First-principles data

At the r²SCAN level, titanium-doped Hf0.5Zr0.5O2 in the polar Pca2_1 phase, Ti on 12.5% of cation sites (coherently strained (111) film, +2% biaxial, disorder represented by one Hf14Zr14Ti4O64 quasirandom cell, single ferroelectric domain, 1-axis long, 3-axis parallel to the fluorite-referenced polarization) (remark: not checked against measurements) shows a piezoelectric coefficient e33 of -3.56 C/m2, a piezoelectric coefficient e31 of -5.46 C/m2, a piezoelectric coefficient e32 of -3.48 C/m2, a piezoelectric coefficient e15 of -0.64 C/m2 and a piezoelectric coefficient e24 of 0.57 C/m2.
At the r²SCAN level, polar orthorhombic (Pca21) Hf0.5Zr0.5O2 with Ag on 6.25% of the cation sites and compensating vacancies on 4.69% of the O sites (stress-free, one quasi-random Hf15Zr15Ag2O61 cell, single domain, axis 1 the long one and 3 along the polarization as counted from fluorite) (remark: not checked against measurements; functionals disagree widely) shows a piezoelectric coefficient e33 of -0.44 C/m2.
According to r2SCAN+rVV10, carbon-doped polar orthorhombic HfO2 (space group Pca2_1), C on 1.56% of anion sites, compensating V_O on 1.56% of O sites (zero stress, Hf32CO62 supercell, single domain, axis 1 ∥ long axis, axis 3 ∥ P (fluorite reference)) (remark: not checked against measurements) has a piezoelectric coefficient e33 of -1.09 C/m2, a piezoelectric coefficient e31 of -1.41 C/m2, a piezoelectric coefficient e32 of -1.23 C/m2, a piezoelectric coefficient e15 of -0.17 C/m2 and a piezoelectric coefficient e24 of 0.71 C/m2.